Formula; Space group; Case; Functional; Remark; Result
lithium bismuth oxide LiBiO3; R-3c, rhombohedral; (11-20) facet, 10.8 Å film; GGA-PBEsol; -; "average distance from each atom to its closest neighbor 1.958 Å; separation of the film's two opposite outermost atomic planes 10.22 Å; minimum distance between any two atoms 1.869 Å"
NbNi2Al intermetallic; Fm-3m, cubic; (110) facet, 6.3 Å film; r²SCAN; -; WF 4.32 eV
indium niobium carbide InNbC2; P6_3mc, hexagonal; -; GGA-PBEsol; -; "lattice constant a 3.530 Å; lattice constant c 11.27 Å"
wurtzite CdTe(10-10); -; 7.9 Å film; MS2; doubtful: it includes the strain energy of another functional's geometry; surface formation energy 0.23 J/m²
TiTa intermetallic; Cmmm, orthorhombic; (100) facet, 9.7 Å film; GGA-PBEsol; -; average DOS within approximately ±0.2 eV of the Fermi level 1.537 states/eV per atom
orthorhombic LaTiO3; Pnma; (001) surface, 8.3 Å film; GGA-PBEsol; -; "average distance from each atom to its closest neighbor 2.029 Å; separation of the film's two opposite outermost atomic planes 7.325 Å; minimum distance between any two atoms 1.840 Å"
B6P; R-3m; neutral B-on-P antisite, 28-atom cell, P-rich; WC; doubtful: it includes the strain energy of another functional's geometry; formation enthalpy 4.17 eV
α-Ta; -; -; GGA-PBEsol; -; "average DOS within approximately ±0.2 eV of the Fermi level 1.306 states/eV per atom; Fermi-surface average of vF 6.119 10⁵ m/s"